1. Ba2NdCu3O6 in P4/mmm: DFT (r2SCAN) shear modulus 46 GPa, Young's modulus 120 GPa
2. C3HfZr2 in P-3m1, #164: DFT (r2SCAN) density 8.54 g/cm³, energy above competing phases 3 meV/atom, states at Fermi level 0.13 per eV per atom
3. AuInSe2 in R-3m, #166: DFT (r2SCAN) density 7.07 g/cm³, energy above competing phases 54 meV/atom, cohesive energy 3.14 eV/atom
4. CaCu3O12Sn4 in Im-3, #204: r²SCAN+U magnetic moment 0.15 μB per atom